First-principles data

adsorbed NH on the Co/Si-terminated (100) surface of CoSi, supercell area of 1.17 nm² by rev-vdW-DF2 (remark: the surface itself rearranges; at best metastable in rev-vdW-DF2) → WF at 15.4 per nm² 3.96 eV, Bader net charge per adsorbed species (mean) at 15.4/nm² -1.24 e, WF at 16.2 per nm² 4.04 eV, Bader net charge per adsorbed species (mean) at 16.2/nm² -1.23 e, WF at 17.1 per nm² 3.97 eV, Bader net charge per adsorbed species (mean) at 17.1/nm² -1.22 e
W in Im$\bar{3}$m, no. 229, free-standing 1.79 nm thick (110) film, thickness of 8 atomic planes by DFT (r2SCAN) (remark: this method missed its lab check on elements' work functions) → workfunction ϕ 4.85 eV